compound, symmetry, system, functional, remark, result
rhombohedral ordered In0.8Al0.2As0.4Sb0.6, No. 160, "(11-20) slab, 4.5 Å film", r²SCAN, -, valence band maximum below the vacuum level 5.21 eV
monoclinic Sn6Ge3PbSi2, No. 5, "(1 0 0) slab, 13.3 Å film", RPBE, doubtful: it includes the strain energy of another functional's geometry, E_surf 0.66 J/m2